With DFT-PBE, we obtain for an InAl2Sb3(11-20) slab (space group P3m1) (d_slab = 4.5 Å) an ionization potential of 5.0 eV. Calculations on the (11-20) surface of MgZn2S2Se (space group P3m1) (5.9 Å film) with DFT-PBE yield an ionization potential of 6.0 eV. Calculations on an ultrathin sheet of CdI2-type hafnium(IV) sulfide (3 ML) with PBE+D3(BJ) yield an ionization potential of 6.3 eV. Calculations on an ultrathin sheet of diantimony trisulfide (Sb2S3) with PBE0@PBE yield an ionization potential of 6.2 eV. With DFT-PBE, we obtain for a Ga2Al2C3(11-20) slab (space group R-3m) (d_slab = 5.0 Å) an ionization potential of 4.7 eV. Calculations on an ilmenite-type magnesium metastannate(0001) slab (space group R-3) (d_slab = 9.5 Å) with DFT-PBE yield an ionization potential of 6.1 eV. Calculations on an Al5InN6(010) slab (space group C2/m) (d_slab = 13.3 Å) with DFT-PBEsol yield an ionization potential of 4.4 eV. Calculations on an ultrathin sheet of Mo2TeS3 (space group Cm) (2 ML) with PBE+D3(BJ) (remark: doubtful) yield an ionization potential of 4.1 eV. Calculations on a CsGaS2-mC16(001) slab (d_slab = 16.6 Å) with PBE+D3(BJ) yield an ionization potential of 5.2 eV. With DFT-PBE, we obtain for a (10-10)-oriented slab of aluminium arsenide (AlAs) (≈14 Å thick, As → N substitution at the outermost As sites) an ionization potential of 4.7 eV. With DFT-HSE06, we obtain for the (11-20) surface plane of magnesium germanium nitride (MgGeN2) (space group P3m1) (d_slab = 8.0 Å) an ionization potential of 5.7 eV. Calculations on an In2GaAs2Sb(11-20) slab (space group P3m1) (d_slab = 6.6 Å) with DFT (LDA) yield an ionization potential of 5.0 eV. With DFT-HSE06, we obtain for a neutral Te vacancy defect (Vac_Te) in a sheet of GeCrTe3 (30-atom host supercell) (remark: doubtful) an ionization potential of 5.5 eV. Calculations on a sheet of B2CSe with DFT-PBEsol (remark: doubtful) yield an ionization potential of 4.3 eV. Calculations on the (010) surface of SiO2 (space group Cc) (4.4 Å film) with HSE06@PBE yield an ionization potential of 9.7 eV. In the lab, SiO2 (amorphous) shows an ionisation energy of 9.4 eV. With DFT-PBE, we obtain for a PbMgO2(100) slab (space group P4/nmm) (d_slab = 6.4 Å) an ionization potential of 5.5 eV.